Relaxed structures from a DFT study of Hf on Ge's site in Ge4SeS3 (P-1)

They can include metastable forms and reference structures, such as a clean host or a free molecule. Learned potentials proposed many of the starting structures, and made any amorphous part.

A periodic cell (Ge71HfS54Se18, charge +2), relaxed in r2SCAN+rVV10:
144
Lattice="6.8548 8.5378 -10.6638 6.9353 8.5062 10.6651 10.3842 -8.4173 -10.6642" pbc="T T T"
Ge 14.548 1.179 -17.397
Ge 14.35 -0.977 -14.678
Ge 16.573 1.769 -14.672
Ge 18.87 4.802 -14.659
Ge 13.151 4.689 -14.6
Se 13.291 2.156 -14.372
S 21.237 5.157 -14.354
S 15.533 5.006 -14.249
S 18.415 5.095 -12.26
S 11.488 -3.48 -12.242
S 14.073 -0.671 -12.242
S 16.216 1.987 -12.231
S 10.337 2.219 -12.226
S 12.614 5.028 -12.25
Ge 10.219 4.645 -11.982
Ge 11.478 -1.118 -11.859
Ge 13.812 1.736 -11.914
Ge 16.101 4.621 -11.89
Ge 12.532 7.445 -11.932
Ge 18.321 7.528 -11.904
Ge 9.305 -1.649 -9.458
Ge 10.477 -7.345 -9.427
Ge 12.845 -4.569 -9.377
Ge 8.143 3.972 -9.407
Ge 13.875 4.01 -9.393
Ge 19.731 4.012 -9.436
Ge 10.459 6.779 -9.353
Ge 16.199 6.815 -9.392
Ge 22.013 6.854 -9.371
Ge 15.087 -1.538 -9.346
Ge 17.295 1.145 -9.314
Ge 11.616 1.164 -9.33
S 10.446 -4.921 -9.09
S 12.796 -2.087 -9.144
S 9.233 0.748 -9.056
S 17.316 3.503 -9.144
S 11.508 3.577 -9.056
S 8.071 6.385 -9.078
S 13.824 6.426 -9.059
S 19.623 6.43 -9.094
S 10.327 9.203 -9.081
S 16.125 9.225 -9.11
S 21.887 9.277 -9.088
S 14.947 0.824 -8.956
S 7.571 -4.954 -7.024
Se 9.826 -2.085 -6.984
S 6.354 0.705 -7.03
S 12.108 0.736 -6.959
S 5.212 6.347 -6.999
S 10.971 6.384 -6.982
S 16.77 6.361 -7.05
Se 8.6 3.585 -6.907
Se 14.362 3.655 -6.897
Se 7.434 9.221 -6.926
Se 13.19 9.284 -6.95
Se 18.975 9.276 -6.937
Ge 6.494 -1.7 -6.763
Ge 9.947 -4.612 -6.734
Ge 12.314 -1.667 -6.727
Ge 8.722 1.056 -6.682
Ge 5.352 3.943 -6.718
Ge 11.105 3.984 -6.684
Ge 16.885 3.973 -6.732
Ge 7.591 6.69 -6.717
Ge 19.137 6.745 -6.736
Ge 13.339 6.756 -6.682
Ge 9.944 9.607 -6.712
Ge 15.696 9.694 -6.749
Ge 14.444 1.149 -6.546
Ge 14.23 -0.981 -3.95
Ge 5.041 1.841 -3.966
Ge 10.798 1.888 -3.962
Ge 16.573 1.911 -3.963
Ge 18.793 4.655 -3.976
Ge 14.28 13.199 -3.991
Ge 8.496 -1.118 -3.945
Ge 7.228 4.672 -3.887
Ge 13.039 4.67 -3.948
Ge 9.577 7.58 -3.877
Ge 15.508 7.552 -3.938
Ge 11.887 10.308 -3.946
Ge 17.712 10.264 -3.904
Se 5.214 -0.692 -3.759
Se 3.99 4.924 -3.767
Se 8.66 10.691 -3.765
Se 10.98 -0.649 -3.738
S 13.172 2.26 -3.671
S 18.943 2.255 -3.687
Se 15.563 5.03 -3.727
Se 9.719 5.065 -3.652
Se 14.406 10.676 -3.747
S 16.653 13.543 -3.685
S 7.393 2.263 -3.612
S 6.337 7.791 -3.594
S 11.957 7.913 -3.605
S 17.896 7.865 -3.557
S 2.287 -0.679 -1.622
S 8.057 -0.658 -1.592
S 13.832 -0.578 -1.588
S 4.524 2.147 -1.599
S 10.331 2.193 -1.586
S 16.088 2.219 -1.594
S 12.651 5.058 -1.575
S 14.958 7.889 -1.587
S 11.481 10.751 -1.586
S 13.776 13.534 -1.626
S 6.695 5.187 -1.501
S 8.949 7.994 -1.491
Ge 2.141 1.726 -1.327
Ge 7.953 1.765 -1.278
Ge 13.705 1.838 -1.306
Ge 4.346 4.54 -1.258
Ge 12.569 7.479 -1.27
Ge 14.889 10.311 -1.257
Ge 9.102 10.431 -1.255
Ge 11.395 13.172 -1.327
Ge 13.706 15.942 -1.286
Ge 10.29 4.599 -1.186
Ge 16.025 4.621 -1.237
Hf 6.492 7.659 -1.064
Ge 10.434 6.878 1.105
Ge 5.839 1.102 1.221
Ge 11.659 1.122 1.234
Ge 8.123 3.945 1.178
Ge 13.991 3.95 1.277
Ge 12.801 9.651 1.272
S 8.009 6.426 1.403
S 13.884 6.39 1.539
S 10.395 9.263 1.548
S 5.764 3.536 1.553
S 11.597 3.545 1.552
S 12.693 12.063 1.579
S 8.694 3.556 3.544
S 2.959 3.48 3.649
Se 10.925 6.416 3.604
S 7.551 9.148 3.586
Se 5.216 6.375 3.685
Se 9.773 12.052 3.717
Ge 7.728 6.742 3.818
Ge 5.334 3.817 3.929
Ge 11.06 3.899 3.897
Ge 9.946 9.528 3.921
Ge 9.648 7.406 6.681
Se 6.353 7.807 6.89

A periodic cell (Ge71HfS54Se18, charge +1, atomic moments summing to 0.6 μB), relaxed in r2SCAN+rVV10:
144
Lattice="6.8548 8.5378 -10.6638 6.9353 8.5062 10.6651 10.3842 -8.4173 -10.6642" pbc="T T T"
Ge 14.561 1.179 -17.383
Ge 14.371 -0.955 -14.614
Ge 16.558 1.756 -14.605
Ge 13.128 4.698 -14.621
Ge 18.859 4.789 -14.642
Se 13.27 2.173 -14.37
S 21.232 5.16 -14.357
S 15.505 5.026 -14.283
S 12.607 5.041 -12.263
S 18.397 5.095 -12.259
S 11.494 -3.463 -12.237
S 13.965 -0.633 -12.211
S 16.156 2.108 -12.207
S 10.328 2.228 -12.237
Ge 10.215 4.651 -11.989
Ge 11.482 -1.072 -11.879
Ge 13.768 1.777 -11.891
Ge 16.051 4.624 -11.916
Ge 12.52 7.454 -11.944
Ge 18.305 7.515 -11.909
Ge 9.31 -1.653 -9.454
Ge 10.49 -7.339 -9.406
Ge 12.849 -4.539 -9.383
Ge 15.105 -1.48 -9.411
Ge 17.249 1.132 -9.383
Ge 8.145 3.98 -9.4
Ge 13.881 4.019 -9.4
Ge 19.709 4.012 -9.444
Ge 16.207 6.825 -9.391
Ge 22.018 6.854 -9.356
Ge 11.619 1.163 -9.338
Ge 10.459 6.784 -9.344
S 10.45 -4.915 -9.08
S 12.793 -2.065 -9.15
S 9.231 0.75 -9.063
S 17.301 3.516 -9.148
S 11.511 3.581 -9.064
S 8.072 6.392 -9.066
S 13.826 6.441 -9.063
S 19.626 6.435 -9.089
S 10.327 9.206 -9.073
S 16.129 9.24 -9.108
S 21.897 9.278 -9.08
S 14.912 0.861 -8.937
S 7.578 -4.951 -7.016
Se 9.824 -2.079 -6.975
S 6.356 0.705 -7.029
S 12.091 0.749 -6.959
S 5.215 6.351 -6.985
S 10.981 6.39 -6.978
S 16.772 6.373 -7.042
Se 8.606 3.585 -6.906
Se 14.358 3.677 -6.897
Se 7.439 9.228 -6.908
Se 13.194 9.296 -6.948
Se 18.984 9.28 -6.93
Ge 6.492 -1.7 -6.765
Ge 15.7 9.708 -6.751
Ge 9.956 -4.607 -6.717
Ge 12.316 -1.656 -6.742
Ge 8.728 1.052 -6.69
Ge 5.347 3.945 -6.71
Ge 11.115 3.987 -6.693
Ge 16.887 3.981 -6.744
Ge 7.595 6.695 -6.699
Ge 19.14 6.748 -6.727
Ge 13.353 6.765 -6.688
Ge 9.951 9.624 -6.702
Ge 14.429 1.17 -6.546
Ge 8.483 -1.104 -3.96
Ge 14.214 -0.976 -3.954
Ge 5.033 1.838 -3.974
Ge 10.797 1.889 -3.967
Ge 16.569 1.931 -3.965
Ge 13.044 4.672 -3.952
Ge 18.81 4.676 -3.957
Ge 14.276 13.216 -4.002
Ge 7.239 4.655 -3.881
Ge 9.601 7.579 -3.877
Ge 15.504 7.564 -3.948
Ge 11.887 10.325 -3.948
Ge 17.7 10.282 -3.922
Se 5.202 -0.697 -3.776
Se 16.723 -0.595 -3.783
Se 14.405 10.695 -3.762
Se 10.972 -0.643 -3.739
S 13.171 2.264 -3.666
S 18.941 2.267 -3.689
Se 4.003 4.937 -3.733
Se 15.564 5.041 -3.727
Se 9.739 5.055 -3.673
Se 8.652 10.686 -3.725
S 16.648 13.553 -3.692
S 7.394 2.237 -3.638
S 11.987 7.924 -3.629
S 17.881 7.888 -3.585
S 6.334 7.802 -3.451
S 2.276 -0.678 -1.632
S 8.047 -0.654 -1.603
S 13.824 -0.574 -1.59
S 4.517 2.114 -1.608
S 10.323 2.196 -1.595
S 16.088 2.232 -1.595
S 12.655 5.071 -1.585
S 14.955 7.903 -1.596
S 11.518 10.768 -1.589
S 13.775 13.549 -1.636
S 6.748 5.047 -1.492
S 9.099 7.972 -1.485
Ge 2.14 1.729 -1.336
Ge 7.941 1.765 -1.299
Ge 13.706 1.841 -1.303
Ge 12.571 7.496 -1.293
Ge 14.882 10.325 -1.27
Ge 11.394 13.177 -1.336
Ge 13.695 15.954 -1.298
Ge 4.411 4.519 -1.23
Ge 10.29 4.605 -1.217
Ge 16.04 4.643 -1.237
Ge 9.14 10.37 -1.224
Hf 6.702 7.484 -0.903
Ge 10.48 6.88 1.085
Ge 5.842 1.091 1.225
Ge 11.667 1.122 1.244
Ge 8.134 3.915 1.154
Ge 14 3.953 1.287
S 8.039 6.415 1.344
Ge 12.821 9.658 1.274
S 5.775 3.523 1.546
S 13.882 6.39 1.543
S 10.421 9.263 1.545
S 11.608 3.543 1.556
S 12.697 12.07 1.586
S 8.694 3.569 3.531
S 7.541 9.149 3.541
S 2.971 3.497 3.648
Se 5.214 6.394 3.643
Se 10.92 6.421 3.597
Se 9.768 12.051 3.715
Ge 7.705 6.767 3.788
Ge 5.344 3.842 3.919
Ge 11.061 3.905 3.895
Ge 9.927 9.527 3.908
Ge 9.634 7.413 6.67

A periodic cell (Ge71HfS54Se18, charge +2), relaxed in r2SCAN+rVV10:
144
Lattice="6.8548 8.5378 -10.6638 6.9353 8.5062 10.6651 10.3842 -8.4173 -10.6642" pbc="T T T"
Ge 14.559 1.181 -17.377
Ge 14.325 -0.974 -14.694
Ge 16.571 1.813 -14.678
Ge 13.159 4.707 -14.57
Ge 18.885 4.814 -14.638
Se 13.289 2.173 -14.357
S 21.248 5.166 -14.32
S 15.535 5.028 -14.222
S 14.062 -0.66 -12.257
S 11.487 -3.469 -12.215
S 16.212 1.993 -12.223
S 10.342 2.234 -12.191
S 12.621 5.04 -12.224
S 18.422 5.108 -12.241
Ge 13.806 1.75 -11.91
Ge 16.112 4.641 -11.865
Ge 10.228 4.658 -11.942
Ge 12.548 7.459 -11.889
Ge 18.336 7.545 -11.875
Ge 11.468 -1.113 -11.831
Ge 10.483 -7.335 -9.404
Ge 12.85 -4.552 -9.359
Ge 9.311 -1.644 -9.427
Ge 8.143 3.973 -9.383
Ge 13.88 4.011 -9.367
Ge 19.735 4.013 -9.414
Ge 16.208 6.819 -9.365
Ge 15.111 -1.531 -9.34
Ge 17.306 1.135 -9.297
Ge 11.622 1.17 -9.304
Ge 10.468 6.787 -9.332
Ge 22.022 6.856 -9.341
S 10.452 -4.908 -9.055
S 12.815 -2.071 -9.132
S 17.325 3.499 -9.13
S 8.079 6.391 -9.051
S 19.63 6.436 -9.06
S 10.347 9.211 -9.065
S 16.139 9.225 -9.08
S 21.899 9.278 -9.065
S 9.239 0.755 -9.017
S 11.514 3.582 -9.039
S 13.834 6.429 -9.032
S 14.955 0.832 -8.933
S 7.578 -4.952 -6.994
Se 9.834 -2.078 -6.956
S 6.362 0.705 -6.999
S 5.219 6.348 -6.976
S 10.975 6.391 -6.962
S 16.779 6.36 -7.029
S 12.114 0.737 -6.94
Se 8.606 3.596 -6.882
Se 14.374 3.663 -6.874
Se 7.445 9.23 -6.907
Se 13.204 9.294 -6.916
Se 18.985 9.283 -6.91
Ge 9.95 -4.602 -6.703
Ge 6.518 -1.699 -6.725
Ge 12.329 -1.667 -6.717
Ge 5.361 3.942 -6.701
Ge 11.116 3.991 -6.668
Ge 16.9 3.967 -6.72
Ge 7.597 6.7 -6.696
Ge 13.341 6.768 -6.661
Ge 19.139 6.755 -6.707
Ge 9.957 9.615 -6.698
Ge 15.717 9.674 -6.715
Ge 8.723 1.069 -6.649
Ge 14.449 1.156 -6.532
Ge 8.501 -1.099 -3.903
Ge 14.237 -0.971 -3.918
Ge 5.059 1.847 -3.936
Ge 10.816 1.897 -3.936
Ge 16.59 1.912 -3.942
Ge 7.233 4.682 -3.858
Ge 13.035 4.682 -3.905
Ge 18.788 4.665 -3.949
Ge 9.584 7.583 -3.855
Ge 15.501 7.555 -3.901
Ge 11.889 10.317 -3.909
Ge 17.705 10.283 -3.871
Ge 14.289 13.204 -3.949
Se 3.987 4.934 -3.751
Se 8.662 10.706 -3.752
Se 5.224 -0.683 -3.714
Se 10.987 -0.632 -3.703
S 18.953 2.267 -3.655
Se 15.56 5.036 -3.697
S 6.318 7.818 -3.654
Se 14.409 10.68 -3.708
S 7.407 2.281 -3.588
S 13.183 2.272 -3.637
Se 9.724 5.072 -3.624
S 11.96 7.918 -3.562
S 16.659 13.558 -3.642
S 17.887 7.884 -3.52
S 2.294 -0.665 -1.572
S 13.843 -0.566 -1.553
S 4.537 2.167 -1.577
S 10.339 2.204 -1.565
S 16.099 2.223 -1.577
S 14.95 7.89 -1.56
S 13.785 13.54 -1.59
S 8.069 -0.64 -1.545
S 12.647 5.066 -1.533
S 6.687 5.239 -1.481
S 8.92 8.002 -1.484
S 11.476 10.754 -1.547
Ge 2.155 1.742 -1.295
Ge 13.715 1.849 -1.277
Ge 11.404 13.175 -1.293
Ge 13.714 15.953 -1.25
Ge 7.959 1.786 -1.249
Ge 4.356 4.567 -1.242
Ge 10.287 4.611 -1.154
Ge 16.027 4.628 -1.212
Ge 12.561 7.486 -1.229
Hf 6.438 7.719 -1.152
Ge 14.896 10.314 -1.22
Ge 9.098 10.435 -1.238
Ge 10.454 6.855 1.19
Ge 5.857 1.116 1.251
Ge 11.664 1.137 1.264
Ge 8.162 3.944 1.255
Ge 13.99 3.96 1.312
Ge 12.799 9.642 1.306
S 8.061 6.397 1.507
S 5.789 3.548 1.593
S 11.598 3.56 1.603
S 13.895 6.394 1.571
S 10.395 9.254 1.597
S 12.697 12.056 1.598
S 8.716 3.54 3.613
S 7.55 9.15 3.615
S 2.961 3.488 3.664
Se 5.216 6.382 3.702
Se 10.948 6.418 3.679
Se 9.777 12.06 3.74
Ge 7.731 6.742 3.896
Ge 5.331 3.831 3.959
Ge 11.079 3.899 3.954
Ge 9.935 9.539 3.96
Ge 9.652 7.423 6.732
Se 6.364 7.809 6.921

A periodic cell (Ge31HfS24Se8), relaxed in r2SCAN+rVV10 with forces of up to 0.15 eV/Å left:
64
Lattice="2.3529 -11.3034 -0.0003 -11.5463 -0.0593 -0.0006 -3.515 2.8268 -10.6645" pbc="T T T"
Ge -12.6 -7.334 -9.673
Ge -5.779 1.038 -9.509
Ge -6.78 -7.219 -9.412
Ge -4.694 -4.718 -9.415
Ge -10.301 -4.626 -9.373
Ge -8.051 -1.798 -9.417
Ge -2.241 -1.809 -9.443
Ge -11.446 1.02 -9.402
S -3.535 -7.777 -9.342
S -9.174 -7.824 -9.17
S -4.653 -2.283 -9.169
S -12.74 -4.986 -9.101
S -10.43 -2.206 -9.087
S -13.853 0.582 -9.139
S -8.134 0.658 -9.105
S -7.081 -4.891 -8.952
Se -0.625 -7.78 -7.128
S -4.08 -5.058 -7.14
S -5.179 0.642 -7.139
Se -6.372 -7.768 -6.994
S -9.892 -5.012 -6.985
S -10.954 0.634 -7.022
Ge -3.859 -7.436 -6.898
Se -7.584 -2.088 -6.902
Se -1.793 -2.143 -6.918
Ge -9.676 -7.424 -6.769
Ge -5.055 -1.758 -6.78
Ge -2.809 1.018 -6.803
Ge -1.671 -4.685 -6.74
Ge -10.818 -1.779 -6.719
Ge -8.582 0.996 -6.734
Ge -7.532 -4.617 -6.56
Ge -1.787 -6.888 -3.988
Ge -11.089 -3.88 -4.001
Ge -9.903 -9.505 -3.854
Ge -3.929 -9.545 -3.876
Ge -7.623 -6.837 -3.892
Ge -5.245 -3.947 -3.931
Ge -3.095 -1.166 -3.88
Ge -8.879 -1.09 -3.934
Se -10.873 -6.404 -3.787
Se -5.095 -6.472 -3.716
S -8.721 -3.508 -3.659
Se -6.36 -0.767 -3.733
Se -12.166 -0.739 -3.665
S -1.542 -9.267 -3.565
S -2.882 -3.569 -3.563
S -7.527 -9.201 -3.494
S -2.122 -6.542 -1.562
S -5.795 -3.586 -1.594
S 0.027 -3.513 -1.58
S -4.095 -9.223 -1.454
S 1.073 -9.031 -1.473
S -8.036 -6.35 -1.546
S -9.247 -0.74 -1.536
S -3.595 -0.67 -1.476
Ge -8.167 -3.953 -1.295
Ge -4.52 -6.838 -1.226
Ge -10.434 -6.702 -1.235
Ge -2.286 -4.023 -1.188
Ge -11.611 -1.172 -1.194
Ge -5.935 -1.185 -1.228
Ge -6.862 -9.676 -1.088
Hf -1.376 -9.524 -0.93

A periodic cell (Ge31HfS24Se8), relaxed in r2SCAN+rVV10 with forces of up to 0.18 eV/Å left:
64
Lattice="2.3529 -11.3034 -0.0003 -11.5463 -0.0593 -0.0006 -3.515 2.8268 -10.6645" pbc="T T T"
Ge -5.803 1.03 -9.6
Ge -12.541 -7.429 -9.497
Ge -6.789 -7.157 -9.542
Ge -13.736 -1.872 -9.452
Ge -4.628 -4.753 -9.438
Ge -10.236 -4.63 -9.36
Ge -8.041 -1.777 -9.443
Ge -11.448 1.097 -9.427
S -3.466 -7.787 -9.327
S -9.246 -7.778 -9.153
S -4.6 -2.31 -9.208
S -8.15 0.677 -9.15
S -12.672 -5.044 -9.097
S -10.411 -2.202 -9.108
S -13.835 0.579 -9.141
S -7.069 -4.852 -8.994
S -4.037 -5.058 -7.16
S -5.183 0.631 -7.216
Se -6.35 -7.721 -7.1
S -10.949 0.647 -7.06
Se -0.627 -7.797 -6.983
S -9.873 -5.002 -6.972
Ge -3.848 -7.43 -6.859
Se -7.553 -2.063 -6.934
Se -1.759 -2.144 -6.933
Ge -9.644 -7.426 -6.766
Ge -1.618 -4.68 -6.751
Ge -5.04 -1.74 -6.817
Ge -8.581 1.049 -6.787
Ge -2.825 0.972 -6.812
Ge -10.788 -1.767 -6.748
Ge -7.503 -4.6 -6.608
Ge -4.015 -9.558 -3.98
Ge -9.909 -9.529 -3.953
Ge -7.615 -6.738 -3.959
Ge -11.089 -3.91 -3.983
Ge -5.17 -3.869 -3.968
Ge -8.876 -1.099 -3.97
Ge -1.785 -6.954 -3.912
Se -10.863 -6.428 -3.75
Se -5.074 -6.394 -3.78
Ge -3.075 -1.186 -3.841
Se -6.36 -0.754 -3.755
S -7.529 -9.153 -3.691
S -8.705 -3.502 -3.682
Se -12.137 -0.762 -3.7
S -1.643 -9.336 -3.471
S -2.832 -3.572 -3.491
S -4.599 -9.201 -1.627
S -7.922 -6.323 -1.582
S -5.761 -3.525 -1.627
S 0.078 -3.513 -1.558
S -9.235 -0.689 -1.591
S 1.221 -9.028 -1.542
S -2.118 -6.817 -1.48
S -3.532 -0.647 -1.451
Ge -6.991 -9.571 -1.312
Ge -4.586 -6.805 -1.281
Ge -8.121 -3.924 -1.32
Ge -10.339 -6.718 -1.214
Ge -11.585 -1.157 -1.22
Ge -5.897 -1.131 -1.232
Ge -2.195 -4.116 -1.077
Hf -1.131 -9.433 -0.89

A periodic cell (Ge71HfS54Se18), relaxed in r2SCAN+rVV10:
144
Lattice="6.8548 8.5378 -10.6638 6.9353 8.5062 10.6651 10.3842 -8.4173 -10.6642" pbc="T T T"
Ge 14.539 1.165 -17.386
Ge 13.086 4.717 -14.655
Ge 18.834 4.756 -14.66
Ge 14.367 -0.946 -14.494
Ge 16.526 1.751 -14.485
Se 13.222 2.201 -14.408
S 21.203 5.16 -14.385
S 15.449 5.07 -14.326
S 10.305 2.239 -12.264
S 12.574 5.048 -12.295
S 18.351 5.107 -12.29
S 11.462 -3.439 -12.24
S 13.738 -0.558 -12.189
S 16.039 2.301 -12.172
Ge 10.191 4.655 -11.998
Ge 11.36 -1.019 -11.898
Ge 13.651 1.88 -11.904
Ge 15.965 4.728 -11.946
Ge 12.512 7.458 -11.948
Ge 18.293 7.519 -11.935
Ge 15.25 -1.386 -9.689
Ge 17.189 0.965 -9.63
Ge 10.461 -7.337 -9.396
Ge 12.727 -4.438 -9.398
Ge 9.33 -1.71 -9.388
Ge 11.616 1.131 -9.359
Ge 8.13 3.969 -9.403
Ge 13.89 4.015 -9.416
Ge 19.58 4.076 -9.446
Ge 21.987 6.85 -9.35
Ge 10.449 6.778 -9.349
Ge 16.248 6.801 -9.338
S 12.538 -2.084 -9.137
S 9.239 0.719 -9.06
S 14.886 0.88 -9.136
S 11.512 3.563 -9.1
S 17.253 3.716 -9.141
S 8.062 6.384 -9.066
S 13.845 6.428 -9.066
S 19.606 6.491 -9.056
S 10.329 9.195 -9.089
S 16.109 9.251 -9.102
S 21.881 9.268 -9.09
S 10.357 -4.934 -9.05
Se 15.568 -1.988 -7.193
S 7.512 -4.97 -7.006
S 6.368 0.682 -7.028
S 12.119 0.713 -7.011
Se 20.135 3.627 -6.97
S 5.203 6.334 -6.99
S 10.977 6.368 -6.994
S 16.736 6.445 -6.972
Se 9.718 -2.077 -6.894
Se 8.61 3.574 -6.92
Se 14.371 3.631 -6.935
Se 7.425 9.221 -6.904
Se 13.189 9.274 -6.939
Se 18.962 9.305 -6.926
Ge 6.512 -1.728 -6.75
Ge 12.268 -1.727 -6.813
Ge 16.912 4.01 -6.807
Ge 9.873 -4.603 -6.688
Ge 8.737 1.04 -6.701
Ge 14.473 1.105 -6.702
Ge 5.329 3.922 -6.737
Ge 11.132 3.957 -6.736
Ge 7.574 6.693 -6.711
Ge 13.348 6.746 -6.703
Ge 19.106 6.787 -6.688
Ge 9.941 9.643 -6.734
Ge 15.7 9.666 -6.738
Ge 8.446 -1.065 -3.984
Ge 14.184 -0.977 -3.992
Ge 5.021 1.833 -3.99
Ge 10.81 1.872 -3.999
Ge 16.564 1.937 -4.003
Ge 13.055 4.66 -3.978
Ge 18.813 4.699 -3.951
Ge 15.476 7.561 -3.992
Ge 11.877 10.336 -3.964
Ge 17.657 10.309 -3.961
Ge 14.248 13.223 -4.011
Ge 7.269 4.596 -3.925
Ge 9.67 7.55 -3.93
Se 5.17 -0.69 -3.777
Se 10.954 -0.649 -3.756
Se 16.71 -0.6 -3.825
Se 14.387 10.705 -3.767
S 7.4 2.186 -3.69
S 13.178 2.251 -3.694
S 18.93 2.282 -3.704
Se 4.009 4.956 -3.662
Se 9.775 5.022 -3.713
Se 15.569 5.037 -3.748
S 12.036 7.922 -3.675
Se 8.622 10.653 -3.672
S 16.614 13.572 -3.698
S 17.837 7.916 -3.625
S 6.308 7.814 -3.199
S 13.75 13.559 -1.65
S 2.241 -0.672 -1.622
S 8.036 -0.664 -1.613
S 13.811 -0.579 -1.616
S 4.496 2.082 -1.619
S 10.323 2.181 -1.629
S 16.081 2.221 -1.63
S 12.661 5.057 -1.607
S 14.954 7.889 -1.639
S 11.526 10.789 -1.597
S 6.826 4.842 -1.502
S 9.321 7.935 -1.505
Ge 11.37 13.193 -1.354
Ge 2.112 1.737 -1.344
Ge 7.932 1.745 -1.332
Ge 13.699 1.835 -1.331
Ge 16.024 4.638 -1.259
Ge 12.589 7.491 -1.324
Ge 14.874 10.308 -1.278
Ge 13.663 15.963 -1.329
Ge 4.439 4.471 -1.154
Ge 10.304 4.59 -1.248
Ge 9.179 10.351 -1.162
Hf 7.098 7.174 -0.834
Ge 5.85 1.06 1.232
Ge 11.626 1.136 1.243
Ge 8.217 3.787 1.244
Ge 10.593 6.791 1.182
Ge 13.958 3.954 1.296
Ge 12.833 9.631 1.283
S 8.178 6.274 1.4
S 5.819 3.485 1.54
S 10.447 9.208 1.541
S 11.566 3.558 1.584
S 13.852 6.372 1.558
S 12.694 12.047 1.57
S 7.479 9.125 3.388
S 2.941 3.508 3.613
S 8.687 3.54 3.611
Se 10.913 6.416 3.676
Ge 5.3 3.913 3.877
Ge 11.058 3.897 3.94
Ge 7.626 6.803 3.857
Ge 9.833 9.518 3.863
Ge 9.598 7.434 6.679

A periodic cell (Ge71HfS54Se18, charge +1, atomic moments summing to 0.6 μB), relaxed in r2SCAN+rVV10:
144
Lattice="6.8548 8.5378 -10.6638 6.9353 8.5062 10.6651 10.3842 -8.4173 -10.6642" pbc="T T T"
Se 17.803 0.815 -17.571
Ge 14.547 1.168 -17.388
Ge 14.346 -0.96 -14.633
Ge 16.533 1.748 -14.582
Ge 13.144 4.688 -14.609
Ge 18.853 4.776 -14.645
Se 13.263 2.174 -14.367
S 21.221 5.165 -14.352
S 15.513 4.997 -14.257
S 12.599 5.04 -12.262
S 18.4 5.081 -12.256
S 11.462 -3.453 -12.244
S 13.867 -0.643 -12.245
S 16.155 2.014 -12.169
S 10.315 2.231 -12.232
Ge 10.213 4.652 -11.984
Ge 11.418 -1.054 -11.912
Ge 13.742 1.756 -11.891
Ge 16.073 4.579 -11.88
Ge 12.521 7.452 -11.938
Ge 18.302 7.509 -11.903
Ge 10.475 -7.333 -9.407
Ge 12.828 -4.527 -9.394
Ge 9.299 -1.659 -9.434
Ge 15.084 -1.473 -9.423
Ge 17.245 1.12 -9.374
Ge 8.135 3.982 -9.393
Ge 13.867 4.011 -9.403
Ge 19.714 4.01 -9.444
Ge 16.197 6.815 -9.388
Ge 22.008 6.855 -9.354
Ge 11.604 1.156 -9.337
Ge 10.448 6.783 -9.347
S 12.772 -2.053 -9.16
S 17.305 3.5 -9.161
S 10.435 -4.905 -9.07
S 11.501 3.574 -9.075
S 8.065 6.395 -9.052
S 13.818 6.438 -9.06
S 19.618 6.436 -9.08
S 10.318 9.203 -9.082
S 16.124 9.225 -9.113
S 21.889 9.279 -9.086
S 9.222 0.749 -9.043
S 14.9 0.869 -8.93
S 7.558 -4.961 -7.011
Se 9.806 -2.087 -6.96
S 6.339 0.699 -7.027
S 12.076 0.736 -6.963
S 5.199 6.348 -6.983
S 10.968 6.386 -6.983
S 16.766 6.364 -7.049
Se 8.595 3.582 -6.905
Se 20.14 3.638 -6.945
Se 14.347 3.676 -6.901
Se 13.18 9.3 -6.947
Se 18.968 9.282 -6.933
Ge 6.479 -1.711 -6.765
Ge 12.308 -1.674 -6.75
Ge 15.69 9.707 -6.759
Ge 9.933 -4.613 -6.711
Ge 8.707 1.054 -6.68
Ge 5.343 3.942 -6.713
Ge 11.106 3.979 -6.704
Ge 16.877 3.971 -6.749
Ge 7.571 6.703 -6.693
Ge 13.334 6.77 -6.689
Ge 19.129 6.756 -6.723
Ge 9.935 9.62 -6.715
Ge 14.407 1.169 -6.543
Ge 5.032 1.844 -3.967
Ge 10.794 1.878 -3.981
Ge 16.563 1.928 -3.974
Ge 13.018 4.678 -3.952
Ge 18.787 4.682 -3.957
Ge 15.472 7.573 -3.963
Ge 14.283 13.223 -4.003
Ge 8.482 -1.138 -3.941
Ge 14.198 -0.97 -3.948
Ge 7.215 4.68 -3.861
Ge 9.6 7.579 -3.893
Ge 11.881 10.338 -3.949
Ge 17.685 10.311 -3.921
Se 5.195 -0.685 -3.766
Se 16.712 -0.594 -3.785
Se 14.404 10.704 -3.768
Se 10.969 -0.652 -3.73
S 13.16 2.267 -3.667
S 18.93 2.275 -3.684
Se 3.983 4.94 -3.728
Se 9.723 5.061 -3.669
Se 15.54 5.05 -3.737
Se 8.638 10.675 -3.731
S 16.649 13.566 -3.686
S 7.383 2.257 -3.628
S 11.979 7.931 -3.625
S 17.847 7.907 -3.607
S 6.307 7.791 -3.459
S 2.258 -0.67 -1.616
S 8.043 -0.66 -1.586
S 13.814 -0.574 -1.581
S 4.504 2.126 -1.607
S 10.314 2.191 -1.612
S 16.076 2.235 -1.609
S 12.636 5.069 -1.582
S 14.933 7.9 -1.617
S 11.515 10.775 -1.589
S 13.771 13.554 -1.645
S 6.737 5.075 -1.479
S 9.101 7.985 -1.497
Ge 2.128 1.738 -1.334
Ge 7.933 1.761 -1.296
Ge 13.697 1.842 -1.305
Ge 16.016 4.651 -1.252
Ge 12.559 7.495 -1.292
Ge 14.873 10.324 -1.277
Ge 11.395 13.182 -1.335
Ge 13.678 15.96 -1.303
Ge 4.406 4.534 -1.227
Ge 10.275 4.607 -1.22
Ge 9.142 10.375 -1.229
Hf 6.718 7.534 -0.912
Ge 8.12 3.921 1.148
Ge 10.471 6.881 1.1
Ge 5.829 1.097 1.224
Ge 11.653 1.125 1.241
Ge 13.99 3.956 1.296
S 8.027 6.427 1.337
Ge 12.815 9.655 1.282
S 13.871 6.39 1.541
S 5.765 3.532 1.552
S 11.599 3.547 1.563
S 10.413 9.267 1.56
S 12.693 12.066 1.583
S 8.685 3.568 3.525
S 7.529 9.146 3.545
S 2.952 3.492 3.634
Se 5.191 6.395 3.627
Se 10.901 6.417 3.606
Ge 7.684 6.765 3.784
Ge 5.319 3.849 3.918
Ge 11.047 3.904 3.897
Ge 9.916 9.534 3.919
Ge 9.627 7.427 6.689
